Simulation summary

Calculations on cubic PTO with DFT-PBE yield a lowest optical-branch frequency at the BZ center (negative for an imaginary mode) of -183.5 1/cm, an average electronic part of the relative permittivity of 8.545, a long-wavelength refractive index n∞ averaged over polarisation directions of 2.923 and an extraordinary minus ordinary refractive index of 0.000. Measurements on PbTiO3 (P4mm) find an electronic permittivity of 6.25. Measurements on PbTiO3 (tetragonal, P4mm) find a refractive index of 2.75 (at 589 nm).
Calculations on beta-silicon carbide with DFT-PBEsol yield a lattice parameter along the a axis of 4.357 Å, a crystallographic density Dx of 3.220 g/cm^3 and an avg. NN distance rNN of 1.887 Å. Experiment gives it a = 4.359 Å (β (fcc)) and a density of 3.2 g/cm³ (β, powder).
Calculations on ceria (cerium dioxide) (+4.5% uniaxial strain parallel to [111]) with PBE+D3 yield a calculated band gap of 1.86 eV. In the lab, unstrained CeO2 (Fm-3m) shows a band gap of 3.2 eV (bulk).
With DFT-PBE, we obtain for ScFeGe (P-62m) (FM spin arrangement) a formation energy from the elements of -0.55 eV atom⁻¹.